DFT results

Os2SiB2 (Cmmm) by DFT-r2SCAN → density ρ 13.59 g/cm³, decomposition energy ΔE_d (compound minus competing phases) 576 meV atom⁻¹, cohesive energy 6.44 eV per atom, N(E_F) 0.33 per eV per atom
zirconium iron arsenide ZrFeAs (P-62m) by DFT-r2SCAN → density ρ 7.76 g/cm³, decomposition energy ΔE_d (compound minus competing phases) 116 meV atom⁻¹, cohesive energy 5.18 eV per atom, N(E_F) 0.38 per eV per atom
lithium chromium oxide LiCr3O8 (Pnnm) by r²SCAN+U → density ρ 3.46 g/cm³, decomposition energy ΔE_d (compound minus competing phases) -13 meV atom⁻¹
Ba2SbAs (P212121) by DFT-r2SCAN → density ρ 4.87 g/cm³, decomposition energy ΔE_d (compound minus competing phases) 24 meV atom⁻¹, cohesive energy 3.62 eV per atom
Tl2AgAsS4 (I-42m) by r²SCAN+rVV10 → density ρ 6.13 g/cm³, decomposition energy ΔE_d (compound minus competing phases) 21 meV atom⁻¹, cohesive energy 3.18 eV per atom
Ca2O(OH)2 (P-3m1) by r²SCAN+rVV10 → density ρ 2.64 g/cm³, decomposition energy ΔE_d (compound minus competing phases) 29 meV atom⁻¹, cohesive energy 4.90 eV per atom
CaNiBN (P4/nmm) by DFT-PBE → density ρ 4.32 g/cm³, decomposition energy ΔE_d (compound minus competing phases) -61 meV atom⁻¹, cohesive energy 5.42 eV per atom, N(E_F) 0.14 per eV per atom; vs lab value: density 4.309 g/cm³ (tetragonal, from X-ray cell)
Hf-Ti-Co-Sn compound Hf2TiCo4Sn (I4/mmm) by DFT-r2SCAN → density ρ 10.48 g/cm³, decomposition energy ΔE_d (compound minus competing phases) 52 meV atom⁻¹, cohesive energy 5.30 eV per atom, N(E_F) 0.38 per eV per atom
hafnium iridium boride Hf3Ir5B2 (P4/mbm) by DFT-PBE → density ρ 17.23 g/cm³, decomposition energy ΔE_d (compound minus competing phases) 89 meV atom⁻¹, cohesive energy 7.65 eV per atom, N(E_F) 0.30 per eV per atom
orthorhombic cesium calcium iodide (Pnma) by r²SCAN+rVV10 → density ρ 4.13 g/cm³, decomposition energy ΔE_d (compound minus competing phases) 15 meV atom⁻¹, cohesive energy 3.31 eV per atom; vs lab value: density 4.1 g/cm³ (single crystal)
GdRuPO (P4/nmm) by DFT-r2SCAN → density ρ 7.95 g/cm³, decomposition energy ΔE_d (compound minus competing phases) -78 meV atom⁻¹, cohesive energy 6.33 eV per atom, N(E_F) 0.30 per eV per atom
potassium gold chloride K5Au4Cl (R-3m) by DFT-r2SCAN → density ρ 5.67 g/cm³, cohesive energy 2.59 eV per atom
Cu2Al3SbTe4 (I-4m2) by DFT-r2SCAN → density ρ 5.02 g/cm³, decomposition energy ΔE_d (compound minus competing phases) 22 meV atom⁻¹, cohesive energy 3.40 eV per atom
Mg2ScOsO6 (C2/m) by DFT-r2SCAN → density ρ 5.48 g/cm³, cohesive energy 5.71 eV per atom
Ta5C3S4 (P3m1) by DFT-PBE → density ρ 9.00 g/cm³, decomposition energy ΔE_d (compound minus competing phases) 50 meV atom⁻¹, cohesive energy 7.21 eV per atom, N(E_F) 0.37 per eV per atom
ScUO4 (C2/c) by DFT-r2SCAN → density ρ 7.87 g/cm³, cohesive energy 7.14 eV per atom
K2TaO3F (I4mm) by DFT-r2SCAN → density ρ 5.07 g/cm³, decomposition energy ΔE_d (compound minus competing phases) 4 meV atom⁻¹, cohesive energy 5.65 eV per atom
Mn-Au compound Mn2Au (P6_222) by DFT-r2SCAN → density ρ 10.81 g/cm³, cohesive energy 3.59 eV per atom, N(E_F) 0.333 per eV per atom
Sc-Fe-Ga compound ScFeGa5 (P4/mmm) by DFT-r2SCAN → density ρ 6.58 g/cm³, cohesive energy 3.63 eV per atom, N(E_F) 0.256 per eV per atom
double perovskite Ba2CdWO6 by r²SCAN+U → density ρ 7.57 g/cm³, decomposition energy ΔE_d (compound minus competing phases) -31 meV atom⁻¹
Sr2MgPoO6 (R-3) by DFT-r2SCAN → density ρ 6.29 g/cm³, decomposition energy ΔE_d (compound minus competing phases) -32 meV atom⁻¹, cohesive energy 4.74 eV per atom
lithium nickel hydride Li5Ni2H13 (Cm) by DFT-r2SCAN → density ρ 1.76 g/cm³, decomposition energy ΔE_d (compound minus competing phases) 32 meV atom⁻¹, cohesive energy 2.63 eV per atom
KFeVO4 (Cc) by r²SCAN+U → density ρ 2.97 g/cm³, decomposition energy ΔE_d (compound minus competing phases) 32 meV atom⁻¹
silver bismuth tin selenide AgBiSnSe3 (C2/m) by DFT-r2SCAN → density ρ 7.20 g/cm³, decomposition energy ΔE_d (compound minus competing phases) 30 meV atom⁻¹, cohesive energy 3.01 eV per atom
tritin tetroxide (P2_1/c) by r²SCAN+rVV10 → density ρ 6.17 g/cm³, decomposition energy ΔE_d (compound minus competing phases) 25 meV atom⁻¹, cohesive energy 4.76 eV per atom
platinum tin antimonide Pt2Sn3Sb3 (R-3) by DFT-r2SCAN → density ρ 8.81 g/cm³, decomposition energy ΔE_d (compound minus competing phases) -10 meV atom⁻¹, cohesive energy 3.99 eV per atom, N(E_F) 0.22 per eV per atom
K2Ba4W2O11 (P1) by DFT-r2SCAN → density ρ 5.86 g/cm³, cohesive energy 5.72 eV per atom
Gd6C2O5 (R-3m) by DFT-r2SCAN → density ρ 8.68 g/cm³, decomposition energy ΔE_d (compound minus competing phases) 25 meV atom⁻¹, cohesive energy 6.63 eV per atom, N(E_F) 0.03 per eV per atom
Li2MgSnS4 (Pna21) by DFT-r2SCAN → density ρ 2.65 g/cm³, cohesive energy 3.72 eV per atom
RbTaSe3 (Cmc21) by r²SCAN+rVV10 → density ρ 5.89 g/cm³, cohesive energy 4.59 eV per atom, N(E_F) 0.069 per eV per atom
sodium copper iron oxide Na2CuFeO4 (I-4) by r²SCAN+U → density ρ 4.03 g/cm³, decomposition energy ΔE_d (compound minus competing phases) 118 meV atom⁻¹
barium lutetium tantalate (I4/mmm) by DFT-r2SCAN → density ρ 8.17 g/cm³, decomposition energy ΔE_d (compound minus competing phases) 14 meV atom⁻¹, cohesive energy 6.82 eV per atom